Relaxed structures from a DFT study of interstitial Cu at the As core of the 90° Shockley partial in AlAs (F-43m)

They can include metastable forms and reference structures, such as a clean host or a free molecule. Learned potentials proposed many of the starting structures, and made any amorphous part.

The defect in the dipole's cell (Al288As288Cu, charge +1), relaxed in r2SCAN:
577
Lattice="19.6482 -19.728 0.0167 22.0094 19.728 -0.0284 0 0 16.0645" pbc="T T T"
Al 22.736 -16.024 0.012
As 15.683 -13.555 0.012
Al 18.013 -12.729 0.011
As 10.992 -10.258 0.025
As 17.98 -10.267 0.008
Al 20.306 -9.448 0.006
As 20.342 -6.986 0.006
As 27.228 -7.005 0.003
Al 22.661 -6.162 0.003
Al 29.537 -6.224 0.024
Al 8.611 -6.117 0.019
As 29.603 -3.753 0.02
As 36.277 -3.8 -0.006
As 8.519 -3.664 0.018
As 22.793 -3.697 0.001
Al 3.814 -2.86 0.01
Al 18.214 -2.867 0.001
As 18.585 -0.425 -0.006
Al 1.102 0.417 0.014
Al 7.931 0.404 0.038
As 35.477 2.832 0.01
As 21.2 2.876 -0.005
Al 23.526 3.715 -0.007
Al 37.805 3.711 -0.014
Al 16.689 3.757 -0.001
As 30.657 6.117 0.045
As 16.755 6.199 0.007
As 23.632 6.173 0
Al 19.049 7.002 0.001
Al 25.954 6.995 0.013
Al 32.993 6.987 0.009
As 12.154 9.418 -0.01
As 19.066 9.454 0.007
As 25.998 9.456 0.002
Al 14.455 10.212 0.029
Al 21.364 10.284 -0.002
Al 28.319 10.293 0.019
As 21.322 12.744 -0.007
As 28.299 12.753 -0.005
Al 16.718 13.478 -0.001
Al 23.628 13.571 -0.01
As 23.512 16.029 -0.023
Al 18.884 16.827 -0.022
As 3.436 -0.415 0.071
Al 30.629 3.632 0.1
As 14.428 12.661 0.075
Al 31.918 -3.026 0.233
Al 13.979 0.615 0.25
As 32.477 -0.615 0.746
Al 11.654 0.606 1.36
As 34.779 -0.619 1.751
As 12.262 -3.572 1.858
As 28.851 -0.477 1.943
Al 24.371 0.427 1.935
As 10.971 2.931 1.921
As 16.979 -16.842 2.012
Al 19.296 -16.013 2.017
As 19.176 -13.556 2.015
As 26.065 -13.527 1.99
Al 14.484 -12.753 2.019
Al 21.49 -12.736 2.014
As 14.479 -10.273 2.014
As 21.453 -10.277 2.011
As 28.336 -10.28 1.997
Al 23.76 -9.451 2.011
Al 30.651 -9.531 2.01
Al 9.829 -9.387 2.035
Al 16.819 -9.442 2.017
As 30.642 -7.094 2.017
As 16.859 -6.975 2.021
As 23.789 -6.993 2.009
As 9.843 -6.899 2.023
Al 19.197 -6.158 2.015
Al 26.098 -6.19 2.007
Al 12.195 -6.052 1.953
As 5.031 -3.666 2.026
As 19.333 -3.695 2.019
As 26.196 -3.725 2.002
Al 35.15 -3.054 2.019
Al 21.671 -2.86 2.005
Al 28.5 -2.94 2.018
Al 14.706 -2.812 1.986
As 22.025 -0.409 1.987
Al 17.549 0.41 2.032
Al 39.321 0.432 1.969
As 4.228 2.87 1.998
As 17.772 2.87 2.007
As 24.697 2.878 1.992
Al 34.2 3.59 2.017
Al 20.072 3.705 2.008
Al 27.056 3.684 2.002
Al 6.492 3.754 1.962
Al 13.236 3.793 1.97
As 34.151 6.087 2.001
As 13.296 6.229 2.006
As 20.178 6.165 2.01
As 27.141 6.153 2.01
Al 8.715 7.006 1.957
Al 15.603 6.985 2.015
Al 22.482 7.002 2.009
As 15.611 9.43 2.033
As 22.52 9.463 2.008
As 29.516 9.455 2.022
Al 17.905 10.25 2.016
Al 24.834 10.296 2.008
As 17.866 12.705 2.017
As 24.809 12.758 2.001
Al 20.155 13.547 2.003
Al 27.129 13.601 2.005
As 20.037 16.006 1.988
Al 22.325 16.85 1.983
As 21.987 19.305 1.985
Al 32.932 -6.315 2.125
Al 7.358 -2.787 2.06
As 15.275 -0.419 2.063
Al 4.645 0.424 2.054
As 31.767 2.784 2.149
Al 29.48 6.974 2.052
As 7.024 -0.341 2.179
As 32.891 -3.875 2.268
Al 31.078 0.41 2.476
As 11.798 -0.387 3.676
Al 11.205 -2.756 3.928
As 38.114 -0.424 3.919
Al 27.7 0.412 3.896
Al 35.739 0.414 3.887
Al 9.867 3.781 3.95
As 20.445 -16.851 4.022
Al 22.748 -16.024 4.026
As 15.682 -13.563 4.02
As 22.63 -13.568 4.022
Al 18.012 -12.735 4.02
Al 24.93 -12.745 4.015
As 10.995 -10.267 4.032
As 17.983 -10.275 4.019
As 24.885 -10.292 4.016
Al 20.307 -9.453 4.019
Al 27.188 -9.5 4.009
Al 13.322 -9.39 4.011
As 27.184 -7.058 4.016
As 20.345 -6.993 4.017
As 13.34 -6.905 3.993
Al 29.499 -6.347 4.024
Al 22.661 -6.164 4.015
Al 15.702 -6.117 4.026
Al 8.685 -5.998 4.033
As 29.491 -3.924 4.009
As 36.283 -3.775 4.049
As 15.805 -3.652 4.036
As 22.787 -3.703 4.01
As 8.716 -3.486 4.039
Al 3.793 -2.87 4.025
Al 25.103 -2.882 4.005
Al 18.188 -2.85 4.023
As 3.443 -0.42 4.016
As 25.402 -0.424 3.976
Al 1.125 0.423 3.997
Al 14.095 0.392 4.038
Al 20.921 0.422 4.027
As 28.214 2.838 4.03
As 14.327 2.864 3.964
As 21.213 2.876 4.012
As 35.456 2.859 4.001
As 7.565 3.012 3.997
Al 16.624 3.686 4.007
Al 23.538 3.712 4.003
Al 37.802 3.704 3.984
As 16.722 6.146 4.021
As 9.858 6.227 3.96
As 23.647 6.176 4.011
Al 12.155 7.011 4.008
Al 19.023 6.971 4.017
Al 25.968 7.009 4.009
Al 32.996 6.976 4.011
As 12.149 9.449 4.018
As 19.053 9.429 4.019
As 26.021 9.479 4.013
Al 14.462 10.203 4.049
Al 21.351 10.27 4.016
Al 28.347 10.333 4.016
As 21.314 12.729 4.01
As 28.361 12.815 4.008
Al 16.72 13.493 4.034
Al 23.619 13.561 4.006
As 23.497 16.018 3.993
Al 18.88 16.848 3.986
As 18.583 -0.409 4.08
Al 30.615 3.626 4.139
As 30.654 6.11 4.079
As 14.446 12.642 4.093
Al 31.701 -3.051 4.269
Al 8.048 0.614 4.271
As 31.187 -0.629 4.801
Al 10.369 0.603 5.382
As 28.876 -0.624 5.777
As 34.806 -0.484 5.928
Al 39.304 0.419 5.935
As 10.982 2.935 5.937
As 16.963 -16.852 6.02
Al 19.287 -16.024 6.028
As 19.166 -13.565 6.032
As 26.063 -13.526 6.037
Al 14.524 -12.71 6.024
Al 21.483 -12.744 6.031
As 21.444 -10.285 6.029
As 28.338 -10.28 6.018
As 14.496 -10.245 6.016
Al 23.752 -9.461 6.022
Al 30.647 -9.51 6.044
Al 9.834 -9.388 6.034
Al 16.834 -9.433 6.025
As 16.871 -6.974 6.021
As 23.773 -7.006 6.025
As 9.842 -6.903 6.038
Al 19.207 -6.158 6.024
Al 26.083 -6.22 6.025
Al 12.193 -6.053 6.021
As 26.156 -3.765 6.022
As 5.008 -3.698 6.024
As 19.342 -3.701 6.02
As 12.252 -3.569 6.023
Al 28.463 -3.047 6.005
Al 35.125 -2.952 6.038
Al 21.678 -2.866 6.021
Al 7.322 -2.805 6.029
As 22.041 -0.418 6.027
Al 24.354 0.439 6.002
As 4.218 2.875 6.024
As 17.748 2.866 6.02
As 24.683 2.888 6.02
Al 13.269 3.724 5.981
Al 20.061 3.694 6.016
Al 27.031 3.701 6.012
Al 34.286 3.698 6.039
Al 6.492 3.753 6.03
As 13.291 6.177 6.002
As 20.173 6.157 6.023
As 27.12 6.167 6.03
As 34.207 6.162 6.012
Al 8.717 7.002 5.98
Al 15.592 6.968 6.031
Al 22.481 6.992 6.019
Al 29.432 7.018 6.007
As 22.517 9.453 6.021
As 29.511 9.48 6.037
Al 17.905 10.235 6.029
Al 24.83 10.283 6.019
As 17.875 12.687 6.029
As 24.799 12.742 6.013
Al 20.157 13.551 6.016
Al 27.117 13.577 6.01
As 20.038 16.015 5.997
Al 22.327 16.857 5.999
As 22.004 19.316 5.973
As 30.64 -7.068 6.054
Al 32.94 -6.304 6.113
Al 14.667 -2.79 6.062
As 6.75 -0.408 6.103
Al 4.477 0.414 6.062
Al 17.38 0.419 6.072
As 15.608 9.417 6.053
As 32.906 -3.859 6.201
As 14.996 -0.346 6.186
As 31.956 2.832 6.153
Al 32.594 0.448 6.485
As 10.223 -0.405 7.681
Al 10.839 -2.781 7.936
Al 27.937 0.413 7.905
Al 35.968 0.387 7.886
As 20.435 -16.854 8.04
Al 22.737 -16.024 8.044
As 15.68 -13.558 8.037
As 22.633 -13.562 8.039
Al 18.016 -12.728 8.043
Al 24.924 -12.703 8.031
As 17.98 -10.267 8.039
As 24.897 -10.253 8.032
Al 27.209 -9.462 8.026
Al 13.333 -9.414 8.025
Al 20.306 -9.448 8.038
As 20.341 -6.986 8.038
As 27.228 -7.005 8.035
As 13.37 -6.947 8.008
Al 22.661 -6.162 8.035
Al 8.611 -6.117 8.049
Al 15.723 -6.142 8.031
As 36.277 -3.798 8.027
As 8.519 -3.665 8.05
As 15.854 -3.688 8.027
As 22.792 -3.697 8.032
Al 3.814 -2.861 8.042
Al 18.214 -2.867 8.033
Al 25.113 -2.869 8.023
As 18.586 -0.425 8.026
As 25.559 -0.419 7.952
As 38.268 -0.437 7.975
Al 1.102 0.417 8.045
Al 20.902 0.424 8.014
As 35.491 2.828 8.021
As 7.629 2.877 8.011
As 21.201 2.877 8.028
As 28.244 2.859 8.005
As 14.407 3.014 8.016
Al 23.526 3.715 8.025
Al 37.818 3.707 8.014
Al 9.885 3.764 7.951
Al 16.689 3.756 8.031
As 30.648 6.13 8.04
As 9.854 6.208 7.983
As 16.755 6.199 8.04
As 23.635 6.174 8.033
Al 12.16 6.977 8.011
Al 19.049 7.002 8.034
Al 25.956 6.998 8.039
Al 33.008 7.006 7.998
As 12.154 9.419 8.022
As 19.066 9.454 8.04
As 25.997 9.458 8.034
Al 21.364 10.285 8.03
Al 28.317 10.291 8.045
As 21.323 12.744 8.025
As 28.299 12.751 8.028
Al 16.718 13.478 8.031
Al 23.628 13.571 8.021
As 23.512 16.029 8.008
Al 18.885 16.825 8.01
As 10.992 -10.248 8.054
Al 29.537 -6.225 8.055
As 29.602 -3.752 8.051
As 3.437 -0.415 8.103
Al 7.931 0.403 8.07
Al 30.632 3.607 8.088
Al 14.455 10.212 8.061
As 14.428 12.661 8.107
Al 31.915 -3.023 8.266
Al 13.979 0.615 8.283
As 32.476 -0.602 8.784
Al 11.654 0.605 9.392
As 34.779 -0.616 9.786
As 12.262 -3.572 9.891
As 16.982 -16.844 10.044
Al 19.299 -16.014 10.049
As 19.175 -13.557 10.047
As 26.065 -13.527 10.023
Al 21.491 -12.736 10.046
As 14.474 -10.266 10.046
As 21.452 -10.277 10.043
As 28.337 -10.28 10.03
Al 23.76 -9.452 10.043
Al 30.651 -9.531 10.042
Al 16.823 -9.441 10.049
As 30.642 -7.093 10.049
As 23.787 -6.994 10.042
Al 19.198 -6.158 10.047
Al 26.096 -6.193 10.039
Al 12.197 -6.052 9.985
As 26.189 -3.729 10.034
Al 21.671 -2.861 10.037
Al 14.706 -2.813 10.018
As 28.824 -0.486 9.973
As 22.025 -0.409 10.019
Al 24.372 0.426 9.966
Al 39.325 0.43 10.001
As 4.227 2.869 10.031
As 10.97 2.93 9.953
As 17.772 2.87 10.039
As 24.699 2.878 10.024
Al 34.256 3.563 10.04
Al 20.072 3.706 10.041
Al 27.059 3.679 10.034
Al 6.492 3.753 9.995
Al 13.236 3.792 10.003
As 27.135 6.148 10.042
As 34.143 6.084 10.03
As 13.296 6.229 10.038
As 20.178 6.165 10.042
Al 8.715 7.006 9.989
Al 15.603 6.985 10.047
Al 22.483 7.003 10.041
As 22.52 9.464 10.04
Al 17.905 10.25 10.048
Al 24.832 10.297 10.041
As 17.866 12.705 10.049
As 24.809 12.759 10.033
Al 20.155 13.546 10.035
Al 27.129 13.6 10.037
As 20.038 16.005 10.02
Al 22.326 16.849 10.015
As 21.99 19.304 10.017
Al 14.533 -12.734 10.055
Al 9.831 -9.382 10.066
As 16.857 -6.974 10.053
As 9.843 -6.898 10.055
As 5.031 -3.667 10.059
As 19.333 -3.696 10.051
Al 35.15 -3.053 10.052
Al 28.494 -2.953 10.05
Al 7.358 -2.788 10.092
As 15.275 -0.42 10.096
Al 4.645 0.424 10.086
Al 17.549 0.41 10.065
Cu 31.695 5.241 10.129
Al 29.453 6.994 10.085
As 15.611 9.43 10.065
As 29.518 9.464 10.055
Al 32.932 -6.315 10.156
As 7.024 -0.342 10.211
As 31.813 2.744 10.16
As 32.89 -3.873 10.298
Al 31.045 0.354 10.526
As 11.798 -0.387 11.708
Al 27.694 0.407 11.938
Al 35.746 0.41 11.921
Al 24.931 -12.745 12.047
As 24.885 -10.293 12.048
Al 27.188 -9.501 12.041
As 27.184 -7.059 12.048
As 20.344 -6.994 12.05
As 13.34 -6.904 12.026
Al 22.66 -6.164 12.048
As 29.49 -3.925 12.043
As 22.785 -3.704 12.043
Al 25.101 -2.884 12.04
Al 11.205 -2.756 11.961
As 3.444 -0.42 12.049
As 25.397 -0.424 12.01
As 38.119 -0.425 11.951
Al 1.126 0.423 12.03
As 14.327 2.864 11.996
As 21.214 2.876 12.044
As 35.464 2.857 12.049
As 7.565 3.012 12.029
Al 16.624 3.686 12.039
Al 23.539 3.712 12.036
Al 37.811 3.698 12.019
Al 9.867 3.781 11.982
As 9.858 6.227 11.992
As 23.648 6.176 12.043
Al 12.155 7.011 12.04
Al 19.023 6.971 12.048
Al 25.969 7.012 12.046
As 12.149 9.449 12.05
As 26.02 9.48 12.045
Al 21.351 10.27 12.048
As 21.314 12.729 12.042
As 28.36 12.814 12.04
Al 23.618 13.561 12.039
As 23.497 16.018 12.026
Al 18.882 16.846 12.018
As 20.444 -16.852 12.056
Al 22.749 -16.024 12.059
As 15.68 -13.567 12.062
As 22.63 -13.568 12.054
Al 18.016 -12.735 12.054
As 10.992 -10.259 12.067
As 17.982 -10.275 12.053
Al 20.307 -9.454 12.051
Al 13.324 -9.388 12.054
Al 29.499 -6.349 12.057
Al 15.703 -6.117 12.06
Al 8.684 -5.999 12.068
As 36.284 -3.775 12.081
As 15.805 -3.653 12.068
As 8.716 -3.487 12.071
Al 3.793 -2.87 12.057
Al 18.189 -2.85 12.056
As 18.583 -0.409 12.112
Al 14.095 0.392 12.07
Al 20.922 0.422 12.06
As 28.219 2.836 12.061
As 16.722 6.146 12.053
Al 33.005 6.993 12.087
As 19.053 9.429 12.051
Al 14.462 10.203 12.08
Al 28.344 10.333 12.055
As 14.446 12.641 12.124
Al 16.72 13.493 12.066
Al 30.623 3.593 12.205
As 30.63 6.12 12.165
Al 31.701 -3.057 12.302
Al 8.048 0.614 12.303
As 31.181 -0.631 12.851
Al 10.369 0.603 13.414
As 28.869 -0.624 13.818
Al 28.462 -3.049 14.041
As 34.809 -0.484 13.96
Al 24.353 0.439 14.039
Al 39.305 0.419 13.97
As 10.981 2.935 13.969
Al 13.269 3.724 14.013
Al 20.061 3.694 14.048
As 13.291 6.177 14.034
Al 8.717 7.001 14.012
As 24.799 12.742 14.045
Al 20.157 13.551 14.048
Al 27.117 13.577 14.043
As 20.038 16.015 14.03
Al 22.327 16.857 14.032
As 22.005 19.316 14.005
As 16.962 -16.853 14.059
Al 19.286 -16.024 14.063
As 19.166 -13.565 14.065
As 26.063 -13.526 14.07
Al 14.523 -12.711 14.07
Al 21.483 -12.744 14.063
As 21.444 -10.285 14.062
As 28.338 -10.28 14.051
As 14.495 -10.245 14.054
Al 23.752 -9.461 14.054
Al 30.647 -9.51 14.077
Al 9.833 -9.389 14.082
Al 16.834 -9.433 14.061
As 30.64 -7.069 14.087
As 16.871 -6.974 14.054
As 23.773 -7.006 14.058
As 9.842 -6.903 14.072
Al 32.94 -6.306 14.144
Al 19.207 -6.158 14.058
Al 26.082 -6.221 14.058
Al 12.193 -6.053 14.056
As 26.155 -3.766 14.056
As 5.008 -3.698 14.056
As 19.341 -3.701 14.053
As 12.252 -3.569 14.055
Al 35.127 -2.952 14.071
Al 21.678 -2.866 14.054
Al 7.322 -2.805 14.062
Al 14.667 -2.79 14.095
As 6.75 -0.408 14.135
As 22.04 -0.418 14.06
Al 4.477 0.414 14.095
Al 17.38 0.419 14.105
As 4.218 2.875 14.057
As 17.748 2.866 14.052
As 24.685 2.888 14.05
Al 27.034 3.701 14.054
Al 34.285 3.698 14.086
Al 6.492 3.753 14.062
As 20.172 6.157 14.055
As 27.118 6.167 14.062
As 34.205 6.161 14.067
Al 15.592 6.968 14.063
Al 22.48 6.992 14.051
As 15.608 9.417 14.085
As 22.517 9.453 14.054
As 29.51 9.48 14.07
Al 17.905 10.235 14.061
Al 24.83 10.283 14.054
As 17.875 12.687 14.061
As 32.908 -3.862 14.232
As 14.996 -0.346 14.218
As 31.955 2.833 14.211
Al 29.427 7.02 14.166
Al 32.602 0.449 14.527
As 10.223 -0.404 15.714
Al 35.965 0.395 15.921
As 13.37 -6.948 16.041
Al 10.839 -2.781 15.969
As 25.559 -0.42 15.986
As 38.265 -0.435 16.007
Al 20.901 0.424 16.047
Al 27.936 0.416 15.952
As 7.629 2.877 16.043
As 28.244 2.859 16.039
As 14.407 3.014 16.048
Al 9.885 3.764 15.984
As 9.854 6.208 16.015
Al 12.16 6.977 16.044
As 20.434 -16.854 16.073
As 22.633 -13.562 16.071
Al 24.924 -12.703 16.063
As 24.897 -10.253 16.064
Al 27.209 -9.462 16.058
Al 13.33 -9.417 16.067
Al 15.722 -6.142 16.065
As 15.854 -3.688 16.06
Al 25.114 -2.868 16.058
